Within r2SCAN, from the Fermi surface, hexagonal Co₂SbAs (space group P-6m2, hexagonal) is found to have an average plasma frequency of 5.42 eV. TaTe4 (space group P4/mcc) was studied in r2SCAN+rVV10, from the Fermi surface, where its average plasma frequency equals 2.43 eV.